Compound, Symmetry, Case, Functional, Quadrupole coupling eQVzz/h of ¹¹⁵In [MHz], Net spin on the atom (in its Voronoi cell) [electrons]
bixbyite In2O3, Ia-3, "Mo on In's site, charge +1, spin 1, on the In site with 6 O at a mean 2.19 Å, about C2 symmetry, nucleus: In with 6 O at 2.13 to 2.28 Å, 3.85 Å from the atom with the most spin, mean of 2 alike", PBEsol on HSE06 geometries, 182, 0.002